1. 4H-SiC in P63mc, interstitial B, 4H polytype, charge +1: HSE06 (partly with r2SCAN force constants) + T-matrix (remark: not checked against measurements; the defect's scattering is probably a little low; a charged defect's resonance can depend on the cell's size; from a small supercell, whose images affect the defect strongly) minimum resonant phonon-scattering frequency, sharp or broad, from the phase shifts δ(ω) 7.1 THz
2. zincblende ZnSe in F-43m, #216, Fe interstitial, net charge: +1, number of unpaired electrons: 3: r2SCAN + T-matrix (remark: not checked against measurements; the defect's scattering is probably a little low; a charged defect's resonance can depend on the cell's size; leaves out scattering by the defect's spin or reorientation) minimum resonant phonon-scattering frequency, sharp or broad, from the phase shifts δ(ω) 3.0 THz
3. β-Si<sub>3</sub>N<sub>4</sub>, substitutional K impurity at the Si site, relaxed off-site K, interstitial–vacancy-like configuration, defect charge -3: HSE06 (partly with r2SCAN force constants) + T-matrix (remark: not checked against measurements; the defect's scattering is probably a little low; a charged defect's resonance can depend on the cell's size; this method makes the pure crystal's conductivity far too high; rough, as a distortion around the defect is nearly unstable) minimum resonant phonon-scattering frequency, sharp or broad, from the phase shifts δ(ω) 3.0 THz
4. 2H-AlN, substitutional Ir impurity at the Al site, charge state +2: r2SCAN + T-matrix (remark: not checked against measurements; the defect's scattering is probably a little low; a charged defect's resonance can depend on the cell's size) minimum resonant phonon-scattering frequency, sharp or broad, from the phase shifts δ(ω) 2.3 THz
5. BN in F-43m, #216, substitutional Mg impurity at the B site, charge state -1: PBEsol (partly with r2SCAN force constants) + T-matrix (remark: not checked against measurements; the defect's scattering is probably a little low; a charged defect's resonance can depend on the cell's size) minimum resonant phonon-scattering frequency, sharp or broad, from the phase shifts δ(ω) 9.3 THz
6. alpha-Al2O3 in R-3c, Be on Al's site, charge -1, Be relaxed off the site: PBEsol (partly with r2SCAN force constants) + T-matrix (remark: not checked against measurements; the defect's scattering is probably a little low; a charged defect's resonance can depend on the cell's size) minimum resonant phonon-scattering frequency, sharp or broad, from the phase shifts δ(ω) 5.9 THz
7. alpha-GaN, B interstitial, charge state +3: HSE06 (partly with r2SCAN force constants) + T-matrix (remark: not checked against measurements; the defect's scattering is probably a little low; a charged defect's resonance can depend on the cell's size; from a small supercell, whose images affect the defect strongly) minimum resonant phonon-scattering frequency, sharp or broad, from the phase shifts δ(ω) 2.2 THz
8. cubic BAs in F-43m, #216, substitutional Sb impurity at the B site, +1 charge state with 1 unpaired e⁻: PBEsol (partly with r2SCAN force constants) + T-matrix (remark: not checked against measurements; leaves out scattering by the defect's spin or reorientation; from a small supercell, whose images affect the defect strongly) minimum resonant phonon-scattering frequency, sharp or broad, from the phase shifts δ(ω) 1.8 THz